Relaxed structures from a DFT study of a neutral N atom on Si's site in clean Si(001)-2×1, with its top two layers of Ge

They can include metastable forms and reference structures, such as a clean host or a free molecule. Learned potentials proposed many of the starting structures, and made any amorphous part.

A slab (Ge32H32NSi191, net moment 1 μB), relaxed in r2SCAN+rVV10 with the first 64 atoms held:
256
Lattice="15.3748 0 0 0 15.3748 0 0 0 32.5" pbc="T T F"
H 1.133 1.922 6
H 2.711 1.922 6
H 4.977 1.922 6
H 6.554 1.922 6
H 8.82 1.922 6
H 10.398 1.922 6
H 12.664 1.922 6
H 14.242 1.922 6
H 1.133 5.766 6
H 2.711 5.766 6
H 4.977 5.766 6
H 6.554 5.766 6
H 8.82 5.766 6
H 10.398 5.766 6
H 12.664 5.766 6
H 14.242 5.766 6
H 1.133 9.609 6
H 2.711 9.609 6
H 4.977 9.609 6
H 6.554 9.609 6
H 8.82 9.609 6
H 10.398 9.609 6
H 12.664 9.609 6
H 14.242 9.609 6
H 1.133 13.453 6
H 2.711 13.453 6
H 4.977 13.453 6
H 6.554 13.453 6
H 8.82 13.453 6
H 10.398 13.453 6
H 12.664 13.453 6
H 14.242 13.453 6
Si 0 1.922 6.968
Si 3.844 1.922 6.968
Si 7.687 1.922 6.968
Si 11.531 1.922 6.968
Si 0 5.766 6.968
Si 3.844 5.766 6.968
Si 7.687 5.766 6.968
Si 11.531 5.766 6.968
Si 0 9.609 6.968
Si 3.844 9.609 6.968
Si 7.687 9.609 6.968
Si 11.531 9.609 6.968
Si 0 13.453 6.968
Si 3.844 13.453 6.968
Si 7.687 13.453 6.968
Si 11.531 13.453 6.968
Si 0 0 8.327
Si 3.844 0 8.327
Si 7.687 0 8.327
Si 11.531 0 8.327
Si 0 3.844 8.327
Si 3.844 3.844 8.327
Si 7.687 3.844 8.327
Si 11.531 3.844 8.327
Si 0 7.687 8.327
Si 3.844 7.687 8.327
Si 7.687 7.687 8.327
Si 11.531 7.687 8.327
Si 0 11.531 8.327
Si 3.844 11.531 8.327
Si 7.687 11.531 8.327
Si 11.531 11.531 8.327
Si 9.609 0 9.681
Si 1.922 3.843 9.682
Si 5.766 3.843 9.687
Si 9.61 3.843 9.681
Si 13.453 3.843 9.687
Si 1.922 7.688 9.682
Si 5.766 7.688 9.687
Si 9.609 7.688 9.681
Si 13.452 7.689 9.687
Si 1.922 11.533 9.682
Si 5.766 11.532 9.687
Si 9.609 11.532 9.68
Si 13.452 11.535 9.687
Si 1.922 15.373 9.682
Si 5.766 15.373 9.687
Si 13.452 15.371 9.688
Si 1.922 1.92 11.037
Si 5.768 1.92 11.047
Si 9.61 1.92 11.037
Si 13.452 1.918 11.045
Si 1.921 5.766 11.037
Si 5.767 5.765 11.046
Si 9.61 5.766 11.035
Si 13.451 5.766 11.046
Si 1.922 9.611 11.037
Si 5.768 9.611 11.047
Si 9.61 9.611 11.037
Si 13.452 9.614 11.045
Si 1.923 13.453 11.043
Si 9.608 13.453 11.036
Si 5.768 13.452 11.051
Si 13.447 13.453 11.057
Si 0.004 1.916 12.398
Si 3.839 1.919 12.399
Si 7.695 1.919 12.402
Si 11.526 1.918 12.4
Si 0.003 5.766 12.399
Si 3.839 5.766 12.399
Si 7.695 5.765 12.399
Si 11.524 5.766 12.4
Si 0.004 9.615 12.398
Si 3.84 9.612 12.398
Si 7.695 9.612 12.402
Si 11.526 9.614 12.399
Si 0.005 13.452 12.406
Si 3.842 13.452 12.406
Si 7.697 13.452 12.404
Si 11.514 13.453 12.412
Si 3.842 0.002 13.764
Si 7.704 -0.001 13.765
Si 11.514 0.003 13.771
Si 0 3.838 13.751
Si 3.834 3.842 13.754
Si 7.696 3.843 13.757
Si 11.519 3.84 13.754
Si 0.005 7.693 13.751
Si 3.839 7.691 13.754
Si 7.702 7.688 13.757
Si 11.525 7.693 13.754
Si 0.008 11.531 13.767
Si 3.839 11.529 13.765
Si 7.7 11.532 13.765
Si 11.509 11.529 13.771
Si 0.009 15.373 13.765
Si 5.776 0.003 15.104
Si 1.913 3.837 15.12
Si 5.765 3.845 15.095
Si 9.61 3.839 15.133
Si 13.447 3.839 15.095
Si 1.92 7.696 15.12
Si 5.771 7.691 15.093
Si 9.617 7.692 15.133
Si 13.453 7.691 15.096
Si 1.927 11.53 15.143
Si 5.772 11.532 15.107
Si 13.445 11.534 15.101
Si 1.928 15.371 15.139
Si 13.449 15.368 15.102
Si 9.605 0.011 15.162
Si 9.599 11.519 15.163
Si 13.433 1.916 16.447
Si 5.764 5.769 16.44
Si 13.451 5.764 16.44
Si 13.438 9.613 16.448
Si 1.919 1.922 16.497
Si 5.777 1.928 16.452
Si 9.589 1.943 16.536
Si 1.905 5.767 16.465
Si 9.627 5.766 16.484
Si 1.928 9.605 16.505
Si 5.781 9.606 16.455
Si 9.593 9.588 16.536
Si 13.461 13.45 16.461
Si 1.938 13.451 16.513
Si 5.773 13.457 16.456
Si 9.62 13.453 16.516
Si 3.878 1.925 17.819
Si 15.334 1.901 17.814
Si 3.843 5.773 17.79
Si 7.68 5.775 17.799
Si 11.565 5.758 17.832
Si 15.347 5.764 17.816
Si 3.889 9.615 17.831
Si 15.338 9.614 17.817
Si 15.364 13.443 17.844
Si 7.668 13.464 17.838
Si 11.547 1.925 17.855
Si 7.637 1.968 17.89
Si 7.642 9.57 17.891
Si 11.553 9.6 17.854
Si 11.572 13.443 17.853
Si 3.887 13.458 17.854
Si 3.887 3.86 19.149
Si 3.891 0.024 19.198
Si 7.65 0.013 19.201
Si 15.316 3.823 19.151
Si 7.619 3.935 19.242
Si 11.569 3.851 19.214
Si 3.883 7.681 19.164
Si 11.553 7.667 19.203
Si 15.3 7.695 19.164
Si 3.922 11.525 19.204
Si 7.675 11.536 19.186
Si 11.599 11.521 19.22
Si 15.365 11.517 19.201
Si 11.57 15.369 19.208
Si 15.335 15.368 19.197
Si 7.606 7.611 19.253
Si 1.914 3.812 20.387
Si 1.901 7.726 20.396
Si 1.924 0.008 20.472
Si 9.607 -0.001 20.486
Si 9.604 3.879 20.496
Si 9.597 7.652 20.495
Si 1.96 11.518 20.479
Si 9.627 11.537 20.481
Si 5.774 0.094 20.633
Si 13.475 3.828 20.632
Si 13.44 7.664 20.632
Si 5.819 11.479 20.63
Si 13.456 15.355 20.643
Si 5.697 4.18 20.652
Si 5.683 7.374 20.68
Si 13.498 11.499 20.656
N 5.461 5.769 21.482
Si 1.933 5.768 21.622
Si 1.945 1.941 21.8
Si 9.625 1.938 21.786
Si 1.968 9.592 21.822
Si 9.631 9.598 21.778
Si 1.938 13.453 21.791
Si 9.617 13.453 21.837
Si 9.639 5.767 21.891
Si 13.494 1.905 22.019
Si 5.82 2.121 21.965
Si 13.509 5.742 22.016
Si 5.816 9.468 21.972
Si 13.491 9.561 22.036
Si 13.471 13.427 22.026
Si 5.782 13.48 21.992
Ge 4.009 5.679 22.84
Ge 7.788 1.938 23.332
Ge 11.491 1.993 23.317
Ge 3.857 2.094 23.302
Ge 0.182 5.82 23.256
Ge 7.791 9.532 23.326
Ge 11.467 9.663 23.314
Ge 3.896 9.825 23.331
Ge 3.802 13.376 23.326
Ge 0.091 13.529 23.344
Ge 0.1 1.752 23.391
Ge 11.548 5.56 23.4
Ge 0.112 9.372 23.386
Ge 11.497 13.26 23.384
Ge 7.729 13.673 23.375
Ge 7.818 6.03 23.534
Ge 3.127 7.665 23.942
Ge 1.151 3.808 24.121
Ge 2.909 0.064 24.188
Ge 1.006 11.458 24.175
Ge 8.67 11.61 24.167
Ge 10.553 15.326 24.18
Ge 8.776 3.947 24.265
Ge 10.573 7.604 24.256
Ge 3.616 4.041 24.799
Ge 8.186 0.113 25.022
Ge 0.804 7.539 24.969
Ge 11.025 11.445 25.029
Ge 3.375 11.578 25.019
Ge 0.551 15.321 25.04
Ge 11.143 3.737 25.066
Ge 8.249 7.874 25.169

A slab (Ge32H32NSi191, net moment 1 μB), relaxed in r2SCAN+rVV10 with the first 64 atoms held:
256
Lattice="15.3748 0 0 0 15.3748 0 0 0 32.5" pbc="T T F"
H 1.133 1.922 6
H 2.711 1.922 6
H 4.977 1.922 6
H 6.554 1.922 6
H 8.82 1.922 6
H 10.398 1.922 6
H 12.664 1.922 6
H 14.242 1.922 6
H 1.133 5.766 6
H 2.711 5.766 6
H 4.977 5.766 6
H 6.554 5.766 6
H 8.82 5.766 6
H 10.398 5.766 6
H 12.664 5.766 6
H 14.242 5.766 6
H 1.133 9.609 6
H 2.711 9.609 6
H 4.977 9.609 6
H 6.554 9.609 6
H 8.82 9.609 6
H 10.398 9.609 6
H 12.664 9.609 6
H 14.242 9.609 6
H 1.133 13.453 6
H 2.711 13.453 6
H 4.977 13.453 6
H 6.554 13.453 6
H 8.82 13.453 6
H 10.398 13.453 6
H 12.664 13.453 6
H 14.242 13.453 6
Si 0 1.922 6.968
Si 3.844 1.922 6.968
Si 7.687 1.922 6.968
Si 11.531 1.922 6.968
Si 0 5.766 6.968
Si 3.844 5.766 6.968
Si 7.687 5.766 6.968
Si 11.531 5.766 6.968
Si 0 9.609 6.968
Si 3.844 9.609 6.968
Si 7.687 9.609 6.968
Si 11.531 9.609 6.968
Si 0 13.453 6.968
Si 3.844 13.453 6.968
Si 7.687 13.453 6.968
Si 11.531 13.453 6.968
Si 0 0 8.327
Si 3.844 0 8.327
Si 7.687 0 8.327
Si 11.531 0 8.327
Si 0 3.844 8.327
Si 3.844 3.844 8.327
Si 7.687 3.844 8.327
Si 11.531 3.844 8.327
Si 0 7.687 8.327
Si 3.844 7.687 8.327
Si 7.687 7.687 8.327
Si 11.531 7.687 8.327
Si 0 11.531 8.327
Si 3.844 11.531 8.327
Si 7.687 11.531 8.327
Si 11.531 11.531 8.327
Si 5.766 -0.001 9.687
Si 9.609 0 9.68
Si 1.922 3.843 9.682
Si 5.766 3.843 9.687
Si 9.609 3.843 9.681
Si 13.452 3.842 9.687
Si 1.922 7.688 9.682
Si 5.766 7.688 9.687
Si 9.61 7.688 9.681
Si 13.453 7.689 9.687
Si 1.922 11.533 9.682
Si 5.766 11.533 9.687
Si 9.609 11.532 9.681
Si 13.452 11.535 9.688
Si 1.922 15.373 9.682
Si 13.452 15.371 9.687
Si 1.922 1.92 11.037
Si 5.768 1.92 11.046
Si 9.61 1.92 11.037
Si 13.452 1.917 11.045
Si 1.921 5.765 11.037
Si 5.767 5.766 11.046
Si 9.61 5.765 11.035
Si 13.451 5.765 11.046
Si 1.922 9.611 11.037
Si 5.768 9.611 11.047
Si 9.61 9.611 11.037
Si 13.452 9.614 11.045
Si 1.923 13.453 11.043
Si 9.608 13.453 11.036
Si 5.768 13.453 11.051
Si 13.447 13.453 11.057
Si 0.004 1.916 12.398
Si 3.84 1.919 12.398
Si 7.695 1.919 12.402
Si 11.526 1.917 12.399
Si 0.003 5.765 12.399
Si 3.839 5.766 12.399
Si 7.695 5.765 12.399
Si 11.524 5.766 12.4
Si 0.004 9.615 12.398
Si 3.84 9.612 12.398
Si 7.695 9.611 12.402
Si 11.526 9.614 12.399
Si 0.005 13.454 12.406
Si 3.842 13.454 12.406
Si 7.697 13.453 12.405
Si 11.513 13.453 12.412
Si 0.008 0 13.767
Si 3.839 0.003 13.765
Si 7.699 -0.001 13.765
Si 11.509 0.004 13.771
Si 0.006 3.837 13.752
Si 3.839 3.841 13.754
Si 7.702 3.842 13.757
Si 11.525 3.839 13.754
Si 0 7.692 13.751
Si 3.834 7.69 13.754
Si 7.696 7.688 13.757
Si 11.519 7.692 13.754
Si 0.01 11.532 13.765
Si 3.842 11.53 13.764
Si 7.704 11.532 13.765
Si 11.514 11.529 13.771
Si 1.927 0.001 15.143
Si 5.772 -0.001 15.107
Si 1.92 3.836 15.121
Si 5.772 3.84 15.093
Si 9.617 3.839 15.133
Si 13.453 3.84 15.096
Si 1.913 7.694 15.12
Si 5.765 7.686 15.094
Si 9.609 7.692 15.133
Si 13.447 7.692 15.095
Si 1.928 11.535 15.139
Si 5.776 11.529 15.104
Si 13.449 11.537 15.103
Si 13.445 15.372 15.101
Si 9.599 0.012 15.163
Si 9.605 11.52 15.162
Si 13.438 1.918 16.449
Si 5.765 5.762 16.439
Si 13.45 5.766 16.44
Si 13.433 9.615 16.448
Si 1.927 1.926 16.505
Si 5.781 1.925 16.455
Si 9.593 1.943 16.536
Si 1.906 5.764 16.466
Si 9.627 5.765 16.483
Si 1.919 9.609 16.496
Si 5.777 9.604 16.453
Si 9.589 9.588 16.536
Si 5.773 13.449 16.456
Si 1.938 13.455 16.513
Si 9.62 13.453 16.516
Si 13.461 13.456 16.461
Si 3.889 1.916 17.831
Si 15.339 1.916 17.818
Si 3.844 5.759 17.79
Si 7.681 5.757 17.799
Si 11.564 5.772 17.833
Si 15.346 5.767 17.816
Si 3.878 9.607 17.818
Si 15.334 9.63 17.814
Si 7.668 13.443 17.838
Si 15.363 13.463 17.843
Si 11.553 1.93 17.855
Si 7.642 1.962 17.891
Si 7.637 9.564 17.89
Si 11.547 9.605 17.855
Si 3.888 13.448 17.855
Si 11.572 13.462 17.853
Si 3.887 7.673 19.148
Si 3.923 0.007 19.205
Si 11.599 0.009 19.22
Si 15.365 0.013 19.201
Si 15.3 3.836 19.163
Si 3.883 3.852 19.163
Si 11.553 3.863 19.203
Si 7.619 7.597 19.241
Si 11.568 7.679 19.214
Si 15.316 7.707 19.15
Si 3.891 11.508 19.198
Si 7.649 11.519 19.201
Si 11.57 11.536 19.207
Si 15.334 11.538 19.196
Si 7.676 15.371 19.187
Si 7.606 3.921 19.254
Si 1.901 3.804 20.394
Si 1.914 7.717 20.385
Si 1.96 0.011 20.479
Si 9.596 3.878 20.496
Si 9.603 7.652 20.496
Si 1.923 11.523 20.472
Si 9.607 11.531 20.486
Si 9.627 15.369 20.482
Si 5.82 0.055 20.632
Si 13.44 3.866 20.632
Si 13.475 7.703 20.631
Si 5.774 11.439 20.634
Si 13.456 11.55 20.643
Si 13.498 0.03 20.656
Si 5.683 4.159 20.68
Si 5.697 7.354 20.652
N 5.457 5.765 21.478
Si 1.934 5.761 21.622
Si 1.967 1.938 21.819
Si 9.632 1.932 21.78
Si 1.945 9.589 21.797
Si 9.626 9.592 21.788
Si 1.937 13.451 21.794
Si 9.618 13.452 21.837
Si 9.639 5.764 21.89
Si 13.491 1.968 22.035
Si 5.818 2.066 21.973
Si 13.51 5.788 22.015
Si 5.821 9.412 21.966
Si 13.493 9.625 22.019
Si 5.782 13.429 21.993
Si 13.471 13.477 22.026
Ge 4.012 5.857 22.84
Ge 3.895 1.714 23.327
Ge 11.469 1.865 23.315
Ge 7.792 2.003 23.33
Ge 0.182 5.708 23.256
Ge 3.856 9.444 23.299
Ge 11.493 9.535 23.319
Ge 7.788 9.597 23.336
Ge 0.09 13.374 23.348
Ge 3.803 13.537 23.329
Ge 0.113 2.156 23.384
Ge 11.548 5.969 23.396
Ge 0.101 9.777 23.388
Ge 7.73 13.236 23.375
Ge 11.497 13.644 23.384
Ge 7.819 5.504 23.537
Ge 3.129 3.873 23.942
Ge 1.153 7.722 24.119
Ge 1.006 0.07 24.175
Ge 2.908 11.473 24.188
Ge 10.555 11.578 24.182
Ge 8.669 15.299 24.168
Ge 10.579 3.924 24.256
Ge 8.776 7.587 24.267
Ge 3.618 7.497 24.797
Ge 11.026 0.082 25.029
Ge 0.804 3.99 24.97
Ge 8.188 11.423 25.024
Ge 0.549 11.58 25.041
Ge 3.375 15.337 25.019
Ge 11.145 7.789 25.067
Ge 8.257 3.662 25.172

A slab (Ge32H32NSi191, net moment 1 μB), relaxed in r2SCAN+rVV10 with the first 64 atoms held:
256
Lattice="15.3748 0 0 0 15.3748 0 0 0 32.5" pbc="T T F"
H 1.133 1.922 6
H 2.711 1.922 6
H 4.977 1.922 6
H 6.554 1.922 6
H 8.82 1.922 6
H 10.398 1.922 6
H 12.664 1.922 6
H 14.242 1.922 6
H 1.133 5.766 6
H 2.711 5.766 6
H 4.977 5.766 6
H 6.554 5.766 6
H 8.82 5.766 6
H 10.398 5.766 6
H 12.664 5.766 6
H 14.242 5.766 6
H 1.133 9.609 6
H 2.711 9.609 6
H 4.977 9.609 6
H 6.554 9.609 6
H 8.82 9.609 6
H 10.398 9.609 6
H 12.664 9.609 6
H 14.242 9.609 6
H 1.133 13.453 6
H 2.711 13.453 6
H 4.977 13.453 6
H 6.554 13.453 6
H 8.82 13.453 6
H 10.398 13.453 6
H 12.664 13.453 6
H 14.242 13.453 6
Si 0 1.922 6.968
Si 3.844 1.922 6.968
Si 7.687 1.922 6.968
Si 11.531 1.922 6.968
Si 0 5.766 6.968
Si 3.844 5.766 6.968
Si 7.687 5.766 6.968
Si 11.531 5.766 6.968
Si 0 9.609 6.968
Si 3.844 9.609 6.968
Si 7.687 9.609 6.968
Si 11.531 9.609 6.968
Si 0 13.453 6.968
Si 3.844 13.453 6.968
Si 7.687 13.453 6.968
Si 11.531 13.453 6.968
Si 0 0 8.327
Si 3.844 0 8.327
Si 7.687 0 8.327
Si 11.531 0 8.327
Si 0 3.844 8.327
Si 3.844 3.844 8.327
Si 7.687 3.844 8.327
Si 11.531 3.844 8.327
Si 0 7.687 8.327
Si 3.844 7.687 8.327
Si 7.687 7.687 8.327
Si 11.531 7.687 8.327
Si 0 11.531 8.327
Si 3.844 11.531 8.327
Si 7.687 11.531 8.327
Si 11.531 11.531 8.327
Si 5.766 -0.001 9.685
Si 9.609 -0.001 9.682
Si 13.452 -0.001 9.685
Si 1.922 3.842 9.684
Si 5.766 3.843 9.686
Si 9.609 3.843 9.681
Si 13.452 3.843 9.686
Si 1.922 7.689 9.684
Si 5.766 7.688 9.686
Si 9.609 7.688 9.681
Si 13.453 7.688 9.686
Si 1.922 11.536 9.685
Si 5.766 11.532 9.685
Si 9.609 11.533 9.682
Si 13.452 11.532 9.685
Si 1.922 15.37 9.685
Si 1.922 1.917 11.039
Si 5.768 1.92 11.045
Si 9.609 1.92 11.037
Si 13.452 1.92 11.045
Si 1.922 5.766 11.039
Si 5.766 5.766 11.044
Si 9.609 5.766 11.036
Si 13.452 5.766 11.044
Si 1.922 9.614 11.039
Si 5.767 9.611 11.045
Si 9.609 9.611 11.037
Si 13.451 9.611 11.045
Si 5.768 13.453 11.046
Si 9.609 13.453 11.041
Si 13.45 13.453 11.046
Si 1.922 13.453 11.053
Si 0.002 1.916 12.399
Si 3.842 1.917 12.399
Si 7.694 1.919 12.4
Si 11.525 1.919 12.4
Si 0.002 5.765 12.4
Si 3.842 5.766 12.4
Si 7.693 5.765 12.399
Si 11.526 5.766 12.399
Si 0.002 9.614 12.399
Si 3.841 9.615 12.399
Si 7.693 9.612 12.4
Si 11.525 9.612 12.4
Si 3.85 13.455 12.409
Si 7.692 13.453 12.405
Si 11.526 13.453 12.405
Si 15.368 13.451 12.409
Si 3.85 0.003 13.77
Si 7.695 0 13.764
Si 11.52 0 13.764
Si 15.368 -0.001 13.768
Si 0.008 3.838 13.753
Si 3.841 3.839 13.753
Si 7.699 3.842 13.756
Si 11.525 3.842 13.755
Si 0.002 7.692 13.753
Si 3.836 7.693 13.753
Si 7.693 7.689 13.755
Si 11.519 7.689 13.756
Si 3.85 11.532 13.768
Si 7.699 11.531 13.764
Si 11.523 11.531 13.764
Si 15.369 11.528 13.77
Si 5.781 0.01 15.126
Si 13.437 0.003 15.122
Si 1.926 3.839 15.121
Si 5.771 3.839 15.097
Si 9.614 3.843 15.13
Si 13.455 3.836 15.097
Si 1.918 7.692 15.121
Si 5.764 7.695 15.097
Si 9.605 7.688 15.13
Si 13.448 7.692 15.096
Si 1.923 11.538 15.121
Si 5.782 11.528 15.122
Si 9.612 11.533 15.14
Si 13.438 11.521 15.126
Si 1.921 15.368 15.121
Si 9.607 15.373 15.14
Si 5.757 5.766 16.431
Si 13.461 5.765 16.431
Si 1.926 1.912 16.478
Si 5.793 1.941 16.483
Si 9.613 1.924 16.501
Si 13.436 1.932 16.476
Si 1.922 5.766 16.477
Si 9.609 5.766 16.492
Si 1.918 9.619 16.478
Si 5.782 9.599 16.476
Si 9.606 9.607 16.501
Si 13.426 9.591 16.483
Si 1.922 13.453 16.493
Si 5.782 13.456 16.472
Si 9.609 13.453 16.51
Si 13.436 13.45 16.472
Si 3.865 1.913 17.82
Si 15.362 1.91 17.817
Si 3.862 5.77 17.812
Si 7.65 5.765 17.809
Si 11.569 5.766 17.809
Si 15.357 5.761 17.812
Si 3.857 9.621 17.817
Si 15.354 9.618 17.82
Si 3.868 13.455 17.829
Si 15.351 13.451 17.829
Si 11.529 1.934 17.868
Si 7.703 1.952 17.878
Si 7.689 9.597 17.868
Si 11.515 9.579 17.878
Si 11.538 13.45 17.865
Si 7.68 13.456 17.866
Si 7.691 0.018 19.219
Si 11.569 0.007 19.223
Si 3.856 3.841 19.157
Si 15.349 3.831 19.161
Si 7.686 3.9 19.236
Si 11.533 3.885 19.208
Si 7.685 7.646 19.208
Si 11.532 7.631 19.236
Si 3.869 7.7 19.161
Si 15.362 7.69 19.157
Si 3.865 11.535 19.185
Si 7.65 11.524 19.223
Si 11.528 11.513 19.218
Si 15.322 11.533 19.189
Si 3.897 15.373 19.189
Si 15.353 15.371 19.185
Si 9.635 0.075 20.537
Si 1.915 3.847 20.465
Si 1.928 7.685 20.466
Si 1.907 11.534 20.468
Si 9.584 11.455 20.537
Si 1.937 15.373 20.468
Si 5.788 -0.001 20.62
Si 5.733 3.826 20.574
Si 13.457 3.826 20.564
Si 9.629 4.141 20.586
Si 9.589 7.39 20.586
Si 5.762 7.705 20.565
Si 13.485 7.705 20.573
Si 5.739 11.534 20.629
Si 13.43 11.532 20.62
Si 13.479 15.371 20.629
N 9.609 5.765 21.5
Si 1.922 1.923 21.793
Si 9.616 2.101 21.846
Si 1.921 5.766 21.808
Si 9.603 9.43 21.846
Si 1.921 9.61 21.793
Si 1.922 13.453 21.806
Si 9.61 13.453 21.829
Si 5.796 5.768 21.878
Si 13.422 5.762 21.878
Si 5.753 1.923 21.984
Si 13.458 1.932 21.987
Si 5.76 9.599 21.987
Si 13.465 9.608 21.984
Si 13.45 13.448 22.01
Si 5.769 13.457 22.01
Ge 7.989 5.71 22.916
Ge 11.229 5.821 22.916
Ge 3.785 1.785 23.335
Ge 0.059 2.061 23.331
Ge 7.715 2.08 23.331
Ge 15.369 5.632 23.334
Ge 3.849 5.898 23.334
Ge 3.785 9.468 23.332
Ge 11.503 9.451 23.332
Ge 0.059 9.744 23.335
Ge 0.055 13.312 23.347
Ge 3.789 13.592 23.346
Ge 11.511 1.766 23.371
Ge 7.708 9.764 23.37
Ge 7.741 13.34 23.361
Ge 11.478 13.565 23.362
Ge 10.526 3.832 24.066
Ge 8.692 7.698 24.067
Ge 0.966 0 24.176
Ge 8.651 0.037 24.173
Ge 2.891 3.854 24.162
Ge 0.952 7.675 24.162
Ge 2.877 11.529 24.176
Ge 10.568 11.493 24.175
Ge 8.168 4.069 24.783
Ge 11.05 7.462 24.783
Ge 3.331 0.006 25.03
Ge 0.515 3.85 25.015
Ge 3.328 7.679 25.015
Ge 0.512 11.523 25.031
Ge 8.214 11.54 25.029
Ge 11.005 15.366 25.029
